{"formula": "ordered In₀.₄Al₀.₆As₀.₆P₀.₄", "sg": "R3m, rhombohedral", "case": "under biaxial strain of -1% in the (0001) plane", "xc": "DFT-PBEsol", "calculated energy gap [eV]": 1.3}
{"formula": "Pt₂CdB", "sg": "P3̄m1, trigonal", "xc": "DFT-PBEsol", "basal-plane ρλ [10⁻¹⁶ Ω m²]": 24.62, "c-axis resistivity–mean free path product [10⁻¹⁶ Ω m²]": 10.90}
{"formula": "ordered WSe₁.₅Te₀.₅", "sg": "Imm2, orthorhombic", "xc": "vdW-DF-C09", "remark": "doubtful", "orientationally averaged effective hole mass (harmonic average) [m0]": 0.928}
{"formula": "In2Al3GaP6", "sg": "P1", "xc": "r2SCAN+D3(BJ)-ATM", "electron effective mass m* [m0]": 0.35}
{"formula": "InBNAs", "sg": "Amm2, orthorhombic", "xc": "AK13", "average electronic part of the relative permittivity": 6.277, "static refractive index n(0) averaged over directions": 2.505}
{"formula": "Ta2WN3", "sg": "P-62c", "xc": "r2SCAN+SOC", "formation energy [eV atom⁻¹]": -0.9}
{"formula": "Na₂CdThTe₄", "sg": "P2/m, monoclinic", "xc": "DSH", "calculated energy gap [eV]": 1.8}
{"formula": "V₂W₂CN", "sg": "I4̄m2, tetragonal", "xc": "DFT-PBEsol", "basal-plane ρλ [10⁻¹⁶ Ω m²]": 10.55, "c-axis resistivity–mean free path product [10⁻¹⁶ Ω m²]": 11.28, "Hill-averaged Poisson ratio": 0.255, "polycrystalline longitudinal sound velocity [km/s]": 6.486, "polycrystalline transverse sound velocity [km/s]": 3.719, "Debye temperature ΘD from the average sound velocity [K]": 549.5}
{"formula": "MoNbW₂C₂", "sg": "Pm, monoclinic", "xc": "DFT-PBEsol", "DOS within ~0.2 eV of EF [states/eV per atom]": 0.403, "arithmetic mean of the Voigt and Reuss shear moduli [GPa]": 166.8, "Hill Young's modulus EH [GPa]": 421.5, "orientationally averaged unscreened plasma frequency [eV]": 5.667, "bulk resistivity × MFP, directional mean [10⁻¹⁶ Ω m²]": 9.904, "Hill-averaged Poisson ratio": 0.264}
{"formula": "cubic HfO2", "sg": "Fm-3m", "xc": "DFT (LDA)", "remark": "doubtful: it includes the strain energy of another functional's geometry", "energy relative to the Pca21 phase [meV atom⁻¹]": 35.30}
{"formula": "ScAs₃Se₆", "sg": "R3m, rhombohedral", "case": "cell parameters taken from ScSb₃Se₆", "xc": "evGW0@r2SCAN", "calculated Eg^dir [eV]": 1.104}
{"formula": "TaMo₃", "sg": "Immm, orthorhombic", "case": "applied [010]–[001] shear of +4.5%", "xc": "MACE-MPA-0 (machine-learned potential)", "remark": "without LO-TO splitting", "highest Γ-point phonon frequency [cm-1]": 244}
{"formula": "BaMgAsBr", "sg": "P4/nmm, tetragonal", "xc": "DFT-PBEsol", "electron effective mass m* [m0]": 0.32}
{"formula": "Rb₂ThAu₂Te₄", "sg": "C2/m, monoclinic", "xc": "DFT-PBEsol", "⟨dNN⟩ [Å]": 2.968, "unit-cell parameter b [Å]": 4.570}
{"formula": "Fe₂BC", "sg": "Amm2, orthorhombic", "xc": "DFT-HSE06", "calculated energy gap [eV]": 0.0}
{"formula": "ScZrSi₂Bi₂", "sg": "P4mm, tetragonal", "xc": "DFT-r2SCAN", "lowest optical phonon frequency at Γ (imaginary shown as negative) [cm-1]": 75.12}